{"compound": "rutile VO2", "space_group": "P4_2/mnm, #136", "method": "vdW-DF-cx", "net moment [μB per atom]": 0.3}